First-principles data

| Formula | Space group | Case | Method | Remark | Result |
|---|---|---|---|---|---|
| SrPdAs (strontium palladium arsenide) | P6_3/mmc, no. 194 | r2SCAN-relaxed structure | HSE06 | - | ρ₀λ product along a (constant mean free path approximation) 12.9 ×10⁻¹⁶ Ω m²; ρλ along the c axis at constant λ 749 ×10⁻¹⁶ Ω m²; resistivity × mean free path (constant MFP, based on direction-averaged conductivity) 19.3 ×10⁻¹⁶ Ω m² |
| MnP-type palladium monosilicide | - | geometry optimized at the r²SCAN level, axis convention b < a < c | LAK | - | ρ₀λ product along a (constant mean free path approximation) 10.8 ×10⁻¹⁶ Ω m²; ρλ along the b axis at constant λ 15.3 ×10⁻¹⁶ Ω m²; ρλ along the c axis at constant λ 16.3 ×10⁻¹⁶ Ω m²; resistivity × mean free path (constant MFP, based on direction-averaged conductivity) 13.7 ×10⁻¹⁶ Ω m² |
| Bi8 I1 Ni8 S1 | P4, no. 75 | r2SCAN-relaxed structure | HSE06 | - | ρ₀λ product along a (constant mean free path approximation) 73.8 ×10⁻¹⁶ Ω m²; ρλ along the c axis at constant λ 12.9 ×10⁻¹⁶ Ω m²; resistivity × mean free path (constant MFP, based on direction-averaged conductivity) 28.6 ×10⁻¹⁶ Ω m² |
| BaPd4B (barium palladium boride) | Pnma, no. 62 | geometry optimized at the r²SCAN level, axis convention b < a < c | r²SCAN | - | ρ₀λ product along a (constant mean free path approximation) 18.8 ×10⁻¹⁶ Ω m²; ρλ along the b axis at constant λ 34.5 ×10⁻¹⁶ Ω m²; ρλ along the c axis at constant λ 61.0 ×10⁻¹⁶ Ω m²; resistivity × mean free path (constant MFP, based on direction-averaged conductivity) 30.4 ×10⁻¹⁶ Ω m² |
| tetragonal WSi2 | I4/mmm | r2SCAN structure | PBEsol | - | ρ₀λ product along a (constant mean free path approximation) 52.8 ×10⁻¹⁶ Ω m²; ρλ along the c axis at constant λ 40.3 ×10⁻¹⁶ Ω m²; resistivity × mean free path (constant MFP, based on direction-averaged conductivity) 47.9 ×10⁻¹⁶ Ω m² |
| WAlB | Cmcm | - | r²SCAN | not checked against measurements | ρ₀λ product along a (constant mean free path approximation) 14.1 ×10⁻¹⁶ Ω m²; ρλ along the b axis at constant λ 53.1 ×10⁻¹⁶ Ω m²; ρλ along the c axis at constant λ 24.1 ×10⁻¹⁶ Ω m²; directionally averaged resistivity–mean free path product, constant-λ approximation 22.9 ×10⁻¹⁶ Ω m² |
| intermetallic KAu4Sn6 | Fddd, no. 70 | r²SCAN geometry, a < b < c setting | HSE06 | - | ρ₀λ product along a (constant mean free path approximation) 22.2 ×10⁻¹⁶ Ω m²; ρλ along the b axis at constant λ 18.5 ×10⁻¹⁶ Ω m²; ρλ along the c axis at constant λ 61.3 ×10⁻¹⁶ Ω m²; resistivity × mean free path (constant MFP, based on direction-averaged conductivity) 26.0 ×10⁻¹⁶ Ω m² |
| intermetallic Ca2MgPd2 | Immm, no. 71 | - | r²SCAN | not checked against measurements | ρ₀λ product along a (constant mean free path approximation) 12.7 ×10⁻¹⁶ Ω m²; ρλ along the b axis at constant λ 13.8 ×10⁻¹⁶ Ω m²; ρλ along the c axis at constant λ 17.4 ×10⁻¹⁶ Ω m²; directionally averaged resistivity–mean free path product, constant-λ approximation 14.4 ×10⁻¹⁶ Ω m² |
| AgTe3 (silver telluride) | Im-3m, no. 229 | r2SCAN-relaxed structure | PBEsol | without dispersion, so weakly bound layers or chains may lie too far apart; the lattice has imaginary phonons at 295 K in one or more functionals | ρ₀λ product (constant mean free path approximation) 11.6 ×10⁻¹⁶ Ω m² |
| Nb7P4 (niobium phosphide) | C2/m, no. 12 | r²SCAN geometry, b < c < a setting | HSE06 | - | resistivity × mean free path (constant MFP, based on direction-averaged conductivity) 22.0 ×10⁻¹⁶ Ω m² |
| antimony (Sb) | Pm-3m, no. 221 | r2SCAN-relaxed structure | PBEsol | without dispersion, so weakly bound layers or chains may lie too far apart; the lattice has imaginary phonons at 295 K in one or more functionals | ρ₀λ product (constant mean free path approximation) 6.89 ×10⁻¹⁶ Ω m² |
| vanadium aluminum carbide MAX phase | P6_3/mmc, no. 194 | - | PBEsol | not checked against measurements | ρ₀λ product along a (constant mean free path approximation) 9.30 ×10⁻¹⁶ Ω m²; ρλ along the c axis at constant λ 29.6 ×10⁻¹⁶ Ω m²; directionally averaged resistivity–mean free path product, constant-λ approximation 12.1 ×10⁻¹⁶ Ω m² |
| Heusler LiPd2Ge | - | r2SCAN-relaxed structure | PBEsol | the lattice has imaginary phonons at 295 K in one or more functionals | ρ₀λ product (constant mean free path approximation) 7.88 ×10⁻¹⁶ Ω m² |
| Pd5HgSe (palladium mercury selenide) | P4/mmm, no. 123 | r2SCAN-relaxed structure | r2SCAN + SOC | - | ρ₀λ product along a (constant mean free path approximation) 27.1 ×10⁻¹⁶ Ω m²; ρλ along the c axis at constant λ 26.8 ×10⁻¹⁶ Ω m²; resistivity × mean free path (constant MFP, based on direction-averaged conductivity) 27.0 ×10⁻¹⁶ Ω m² |
| Nb2Te3 (niobium telluride) | C2/m, no. 12 | r²SCAN geometry, b < c < a setting | PBEsol | without dispersion, so weakly bound layers or chains may lie too far apart | resistivity × mean free path (constant MFP, based on direction-averaged conductivity) 47.5 ×10⁻¹⁶ Ω m² |
| La3Ir2 | R-3 | r2SCAN structure | r²SCAN | the structure isn't fully relaxed | ρ₀λ product along a (constant mean free path approximation) 27.5 ×10⁻¹⁶ Ω m²; ρλ along the c axis at constant λ 33.6 ×10⁻¹⁶ Ω m²; resistivity × mean free path (constant MFP, based on direction-averaged conductivity) 29.3 ×10⁻¹⁶ Ω m² |